## cubic VCrMnAl (No. 216)
r2SCAN+SOC results
spin-only magnetisation: 0.67 T